gaseous Ru(C4H6)(CO), name: (butadiene)(carbonyl)ruthenium by B2GP-PLYP-D3(BJ)//ωB97X-D3(BJ) (remark: not checked against measurements) -> vertical ionization potential 7.73 eV, adiabatic ionization energy (AIE) 7.22 eV, vertical EA 0.65 eV, adiabatic electron affinity EA_ad 0.97 eV, anion vertical electron detachment energy (VEDE) 1.20 eV
gaseous MoSF4, name: tetrafluorosulfidomolybdenum by ωB97M-V//ωB97X-D3(BJ) (remark: not checked against measurements) -> vertical ionization potential 11.94 eV, vertical EA 2.83 eV, adiabatic electron affinity EA_ad 3.34 eV, anion vertical electron detachment energy (VEDE) 3.73 eV
a-InGaZnO$_4$ (low density, 5.24 g/cc), O atom (bonded to 1 In, 1 Ga and 1 Zn; to 2 In, 1 Ga and 1 Zn without the defect; 3.65 Å from the defect) at an O vacancy holding two H (charge 0; as two H on metals; the missing O was bonded to 2 Ga and 1 Zn; nearest metals Ga at 1.9 Å, Zn at 2.1 Å, Ga at 2.2 Å, In at 3.4 Å and Ga at 3.7 Å) by r²SCAN (remark: such values missed their lab check; a learned potential made the glass) -> ¹⁷O C_Q 3.51 MHz, asymmetry parameter of the nuclear quadrupole interaction 0.23
P_Si substitutional defect at the Σ5 (310)[001] symmetric tilt GB in CoSi$_2$ (fluorite), replacing Si at the most compressed boundary site, coverage of one solute atom per 0.89 nm² by r²SCAN (remark: not checked against measurements) -> E$_{seg}$ vs. substitutional solute in bulk CoSi$_2$ (E$_{seg}$ < 0: segregation favored) -0.12 eV
bare W(110), reaction Hf(MeCp)2Me(OMe) → C14H19HfO* + H* (by C-H scission; Hf(MeCp)2Me(OMe) = methoxo(methyl)bis(methylcyclopentadienyl)hafnium) at a full inhibitor layer of pyridine (bound by pyridine → C5H4N* + ½ H2; 4.7 per nm²), 1.48 nm² cell, gas at 10 Pa by transition-state theory on rev-vdW-DF2//r2SCAN+rVV10 (remark: not checked against measurements; a product has no bond to the surface, and might desorb; the inhibitors move aside, over an unknown barrier; with estimated vibrations) -> log10 k$_r$ (reverse reaction, k$_r$ in s⁻¹) at 250 °C -2.7
AlN(10$\bar{1}$0) with 1 ML of NH$_2$ on Al and 1 ML of H on N (1 ML = one per top-layer atom of that element), surface N atom (bonded to 2 H and Al, and to Al of the adsorbate; donating 2 H bonds to N; level with the adsorbate-free surface's top heavy atom) beside the adsorbed product of the step N-AlEt2* + NH3 → N-AlEt(NH2)* + C2H6 (earlier: AlEt3 monomer binds at N-H and loses Et as C2H6), at a coverage of 1.08/nm² by r2SCAN on r2SCAN+rVV10 geometries (remark: the product may have lower forms) -> net Bader charge of the nitrogen atom in the ground state -1.75 e, q$_{Bader}$(N) with the core hole (hole charge included) -1.49 e
F-terminated α-Al$_2$O$_3$(0001) (15.3 F/nm²), ligand transfer F* + Ga(CH3)3 → CH3* + GaF(CH3)2, which hands CH3 to a top Al atom (originally bonded to 3 O and 3 F), lateral cell area of 1.37 nm² by HSE06-D3(BJ)//r2SCAN+rVV10 (remark: not checked against measurements) -> initial-state adsorption energy E$_{ads}$ (negative values indicate binding) -0.49 eV
clean Cu(111) vs. methylated amorphous SiO$_2$ as a proxy for SiOCH, with Si-CH$_3$ and OH densities of 2.8 and 1.4 nm⁻², initial uptake of bis(ethylcyclopentadienyl)ruthenium after the inhibitor (dimethylamino)dimethyl(3,3,3-trifluoropropyl)silane (100 Pa; a full layer wherever it stays), P$_{prec}$ = 10 Pa by transition-state theory on optB88-vdW//r2SCAN+rVV10 (no better than guessing on published processes) (remark: r2SCAN+rVV10 missed its lab check on sticking probabilities; first steps on ideal surfaces, not a film's selectivity; one patch of a glass that a learned potential made; the limits are for a further step that takes 1 s or no time; the slab may have a lower form; this approach missed its lab check on selectivity; uptake on Cu(111) may be too high; uptake on SiOCH may be too high) -> lower limit of log10 of the uptake-rate ratio Cu(111)/SiOCH at 150 °C 19.9, lower limit of log10 of the uptake-rate ratio Cu(111)/SiOCH at 250 °C 15.2, lower limit of log10 of the uptake-rate ratio Cu(111)/SiOCH at 350 °C 12.3, upper limit of log10 of the uptake rate on Cu(111) over that on SiOCH at 150 °C 24.9, upper limit of log10 of the uptake rate on Cu(111) over that on SiOCH at 250 °C 18.6, upper limit of log10 of the uptake rate on Cu(111) over that on SiOCH at 350 °C 15.2